Computed values

r²SCAN+rVV10 gives a T-phase (P42/nmc) ZrO2 (110) film with 2 layers of metal ions and vacuum on both sides (H2O adsorbed on both surfaces at 2 per 26 Å² each, indexed to lattice parameters 3.6, 3.6 and 5.2 Å) (remark: not checked against measurements; sensitive to the arrangement of H; the k-mesh can miss a band edge) an average ionization potential of the two surfaces of 5.79 eV, an electron affinity averaged over both surfaces of 0.96 eV and a computed band gap (counting any surface states) of 4.82 eV.